First-principles data

With r2SCAN+rVV10, we obtain for the reaction Si-H + NH3 → Si-NH2 + H2 of one molecule with one Si-H bond in silicon-rich hydrogenated amorphous silicon nitride (SiN:H) with 13% H (modelled as Si52N56H16) (at one 1.49 Å bond picked for a low product, with the attacked Si bonded to 1 H, 2 N and 1 Si, and the leaving H to 1 Si, with the molecule beside it, before it reacts) (remark: the glass is a bond-switching model) a distance from the attacked Si to the leaving H of 1.50 Å, a distance from the attacked Si to the molecule's N of 3.61 Å, a distance from the molecule's N to the transferred H of 1.02 Å and a distance from the leaving H to the transferred H of 1.92 Å.